According to r²SCAN+U, K2Mn3F8 (No. 65) has a volume of 14.6 Å³ per atom.
At the r²SCAN+rVV10 level, NdZnPO (No. 166) shows a volume of 17.6 Å³ per atom.